HSE06+SOC run on CsGeTaS5 (P-1), holes finished: (S²σ/τ)_max at room temperature = 11 ×10¹⁰ W/(m K² s), (S²σ/τ)_max at T = 600 K = 19 ×10¹⁰ W/(m K² s), (S²σ/τ)_max at T = 900 K = 25 ×10¹⁰ W/(m K² s)
HSE06+SOC run on Ca2YBiO6 (R3), holes (remark: The holes are so heavy that they may hop rather than move in bands, which the calculation assumes) finished: (S²σ/τ)_max at room temperature = 23 ×10¹⁰ W/(m K² s), (S²σ/τ)_max at T = 600 K = 23 ×10¹⁰ W/(m K² s), (S²σ/τ)_max at T = 900 K = 24 ×10¹⁰ W/(m K² s)
HSE06+SOC run on W3MoSe4S4 (P-6m2), electrons finished: maximum S²σ/τ at 600 K for abs(S) ≥ 100 μV/K = 18 ×10¹⁰ W/(m K² s), maximum S²σ/τ at 900 K for abs(S) ≥ 100 μV/K = 36 ×10¹⁰ W/(m K² s)
r2SCAN+SOC run on La₅B₄N₉ (Pbcm), holes finished: (S²σ/τ)_max at room temperature = 5.2 ×10¹⁰ W/(m K² s)
hybrid DFT (HSE06) run on TlHoSe₂ (R-3m), electrons finished: maximum S²σ/τ at room temperature for abs(S) ≥ 100 μV/K = 22 ×10¹⁰ W/(m K² s)
r2SCAN+SOC run on Na₃RhCl₆ (P-31c), electrons (remark: The electrons are so heavy that they may hop rather than move in bands, which the calculation assumes) finished: (S²σ/τ)_max at room temperature = 9.2 ×10¹⁰ W/(m K² s), (S²σ/τ)_max at T = 600 K = 9.7 ×10¹⁰ W/(m K² s)
HSE06+SOC run on hexagonal CaAl₂O₄, holes finished: (S²σ/τ)_max at T = 600 K = 7.8 ×10¹⁰ W/(m K² s), (S²σ/τ)_max at T = 900 K = 8.7 ×10¹⁰ W/(m K² s)
r2SCAN+SOC run on Cs₃B₆H₁₂S₄Br (P6₃mc), electrons finished: (S²σ/τ)_max at room temperature = 20 ×10¹⁰ W/(m K² s), (S²σ/τ)_max at T = 600 K = 31 ×10¹⁰ W/(m K² s), (S²σ/τ)_max at T = 900 K = 33 ×10¹⁰ W/(m K² s)
HSE06+SOC run on kyawthuite (BiSbO₄) (C2/c), holes finished: (S²σ/τ)_max at room temperature = 26 ×10¹⁰ W/(m K² s), (S²σ/τ)_max at T = 600 K = 35 ×10¹⁰ W/(m K² s), (S²σ/τ)_max at T = 900 K = 38 ×10¹⁰ W/(m K² s)
r2SCAN+SOC run on TiP-type HfP (P63/mmc), electrons (remark: The undoped crystal's own electrons and holes change the coefficient by 10 μV/K or more up to 10²¹ per cm³ at 300 K, up to 10²¹ at 600 K and up to 10²¹ at 900 K, and the second set's often at heavier doping and lower temperature too. Those values hang on the overlap, and on giving electrons and holes the same relaxation time. r2SCAN can close a real gap) finished: (S²σ/τ)_max at room temperature = 4.6 ×10¹⁰ W/(m K² s)
HSE06+SOC run on LaRhTeO₆ (P-31c), electrons finished: (S²σ/τ)_max at room temperature = 18 ×10¹⁰ W/(m K² s), (S²σ/τ)_max at T = 600 K = 26 ×10¹⁰ W/(m K² s), (S²σ/τ)_max at T = 900 K = 27 ×10¹⁰ W/(m K² s)
r2SCAN+SOC run on CsGa7 (R-3m), holes (remark: The undoped crystal's own electrons and holes change the coefficient by 10 μV/K or more up to 10²⁰ per cm³ at 300 K, up to 10²⁰ at 600 K and up to 10²⁰ at 900 K, and the second set's often at heavier doping and lower temperature too. Those values, of which some even have their sign reversed, hang on the overlap, and on giving electrons and holes the same relaxation time. r2SCAN can close a real gap. HSE06 gives these bands no gap) finished: (S²σ/τ)_max at T = 600 K = 0.029 ×10¹⁰ W/(m K² s), (S²σ/τ)_max at T = 900 K = 0.0072 ×10¹⁰ W/(m K² s)
HSE06+SOC run on Ba3CaTi2O8 (P-3m1), electrons finished: (S²σ/τ)_max at room temperature = 6.6 ×10¹⁰ W/(m K² s), (S²σ/τ)_max at T = 600 K = 19 ×10¹⁰ W/(m K² s), (S²σ/τ)_max at T = 900 K = 32 ×10¹⁰ W/(m K² s)
r2SCAN+SOC run on Al₅C₃N (P6₃mc), holes (remark: The undoped crystal's own electrons and holes change the coefficient by 10 μV/K or more up to 10¹⁸ per cm³ at 900 K, and the second set's often at heavier doping and lower temperature too. Those values hang on the gap, and on giving electrons and holes the same relaxation time. r2SCAN usually makes a gap too narrow. HSE06 gives these bands a gap of 1.62 eV) finished: (S²σ/τ)_max at room temperature = 13 ×10¹⁰ W/(m K² s), (S²σ/τ)_max at T = 600 K = 27 ×10¹⁰ W/(m K² s), (S²σ/τ)_max at T = 900 K = 40 ×10¹⁰ W/(m K² s)
r2SCAN+SOC run on SrZrSi₂O₇ (P2₁/c), electrons (remark: The electrons are so heavy that they may hop rather than move in bands, which the calculation assumes) finished: (S²σ/τ)_max at T = 600 K = 4.5 ×10¹⁰ W/(m K² s), (S²σ/τ)_max at T = 900 K = 4.2 ×10¹⁰ W/(m K² s)
HSE06+SOC run on Ba₃Zn₆Si₄TeO₂₀ (C2/m), holes finished: (S²σ/τ)_max at T = 900 K = 9.8 ×10¹⁰ W/(m K² s)
r2SCAN+SOC run on SrY₂Si₂S₈ (Cc), holes (remark: The holes are so heavy that they may hop rather than move in bands, which the calculation assumes) finished: (S²σ/τ)_max at room temperature = 5.5 ×10¹⁰ W/(m K² s), (S²σ/τ)_max at T = 600 K = 6.0 ×10¹⁰ W/(m K² s), (S²σ/τ)_max at T = 900 K = 7.3 ×10¹⁰ W/(m K² s)
HSE06+SOC run on K₄CdBr₆ (R-3c), holes (remark: The holes are so heavy that they may hop rather than move in bands, which the calculation assumes) finished: (S²σ/τ)_max at T = 600 K = 9.9 ×10¹⁰ W/(m K² s), (S²σ/τ)_max at T = 900 K = 10 ×10¹⁰ W/(m K² s)
HSE06+SOC run on C₁₄H₁₈CdO₁₂S₂ (P-1), holes (remark: The holes are so heavy that they may hop rather than move in bands, which the calculation assumes) finished: (S²σ/τ)_max at room temperature = 6.2 ×10¹⁰ W/(m K² s)
r2SCAN+SOC run on CaLa4Cu6S10 (P-1), electrons finished: (S²σ/τ)_max at T = 600 K = 19 ×10¹⁰ W/(m K² s)
r2SCAN+SOC run on La₃YSc₄O₁₂ (Pm), holes finished: (S²σ/τ)_max at T = 900 K = 22 ×10¹⁰ W/(m K² s)
HSE06+SOC run on MgNiF₆ (R-3), holes (remark: The holes are so heavy that they may hop rather than move in bands, which the calculation assumes) finished: (S²σ/τ)_max at room temperature = 19 ×10¹⁰ W/(m K² s), (S²σ/τ)_max at T = 600 K = 19 ×10¹⁰ W/(m K² s), (S²σ/τ)_max at T = 900 K = 18 ×10¹⁰ W/(m K² s)
r2SCAN+SOC run on Sr₃(BO₃)As (P6₃/mmc), holes finished: (S²σ/τ)_max at T = 900 K = 47 ×10¹⁰ W/(m K² s)
HSE06+SOC run on BiInSe₃ (R3m), electrons finished: (S²σ/τ)_max at room temperature = 5.8 ×10¹⁰ W/(m K² s)